DFT results

| compound | theory | remark | adsorption energy from the free atom (negative if bound) [eV] |
|---|---|---|---|
| single V adatom on F-terminated Si(111) (one F per surface Si atom) | HSE06+D3(BJ)//r2SCAN+rVV10 | the same calculation in r2SCAN+rVV10 missed its lab check on metal adatoms; the program warned about an electronic state; an idealized termination | -2.090 |